Simulation summary

Bi3SbTe6 (space group Cm, No. 8) by HSE06@PBE -> calculated smallest direct gap 0.431 eV
α-CsSnI3 (space group Pm-3m, No. 221) by TPSS -> calculated smallest direct gap 0.580 eV
La2YLuO6 (lanthanum yttrium lutetium oxide) (space group Pm, No. 6), at the lattice parameters of La2YScO6 by MS2 -> calculated smallest direct gap 3.451 eV
wurtzite CdS (space group P63mc), -2.4% uniaxial strain along [11-20], other dimensions held by GLLB-SC -> calculated smallest direct gap 2.438 eV; vs measured: unstrained CdS (P63mc): band gap = 2.4 eV (bulk)